First-principles data

When the (100) surface of W2CoPt (space group I4/mmm) (5.6 Å film) is calculated with GGA-PBEsol, the work function is 4.66 eV. When the (110) surface of Ca4ZrPd5 (space group P4/mmm) (9.7 Å film) is calculated with GGA-PBEsol, the surface energy γ is 0.90 J m-2. We ran GGA-PBEsol on Hg3SSe2 (space group Cmc21, no. 36) (remark: without LO-TO splitting) and found that its maximum zone-center phonon frequency (no LO-TO splitting) is 260 cm^-1. When orthorhombic LaScO3 is calculated with GGA-PBEsol, the ΔHf is -3.65 eV atom⁻¹. We ran HSE12s on FeCoPt4Ni2 (space group I4/mmm) (remark: doubtful: the cells may be in different spin or electronic states, so their differences needn't come from the stated change) and found that its total magnetic moment per atom is 1.15 Bohr magnetons per atom. When the (100) surface plane of Ta2Nb4CN5 (space group C2/m, no. 12) (thickness t = 5.6 Å) is calculated with GGA-PBEsol, the work function is 3.55 eV. We ran TPSS on Cs2Li2SeS (space group P-1, no. 2) (remark: doubtful: it includes the strain energy of another functional's geometry) and found that its mixing energy relative to CsLiSe and CsLiS in the Cmcm structure is 1.310 meV/atom. We ran GGA-PBEsol on SrPt3P (space group C2/m, no. 12) and found that its electronic density of states near the Fermi level (within about 0.4 eV) is 0.406 states/eV per atom.